HSE06 gives a neutral Sc vacancy in scandium titanium arsenide Sc4TiAs5 (I4/m) (40-atom cell) a density of states within about 0.4 eV of the Fermi level of 0.151 states/eV per atom. SOGGA gives a neutral Al-on-Yb antisite in YbGa2Al2 (I4/mmm) (25-atom cell) a density of states within about 0.4 eV of the Fermi level of 0.321 states/eV per atom. r2SCAN+rVV10+SOC predicts that Ni2Ge (dinickel germanide) (P-62m) has a density of states within about 0.4 eV of the Fermi level of 0.445 states/eV per atom. HSE06 gives a neutral Sb vacancy in Au5SiSb (P4/mmm) (28-atom cell) a density of states within about 0.4 eV of the Fermi level of 0.269 states/eV per atom. LAK gives Au incorporated on the Pd sublattice in L10 PdHg (10% Au) a density of states within about 0.4 eV of the Fermi level of 0.286 states/eV per atom. r2SCAN+D3(BJ)-ATM+SOC predicts that neutral H at an interstitial site in HfPd2Ag intermetallic (P4/mmm) (32-atom cell) has a density of states within about 0.4 eV of the Fermi level of 0.337 states/eV per atom. PBEsol predicts that the manganese iron germanide Mn3Fe2Ge3 (P63/mcm) has a density of states within about 0.4 eV of the Fermi level of 0.789 states/eV per atom, a spin polarisation near the Fermi level of -45.71 % and a largest spin moment on one atom of 2.895 μB. PBEsol predicts that YAuIn intermetallic (P31m) has a density of states within about 0.4 eV of the Fermi level of 0.420 states/eV per atom.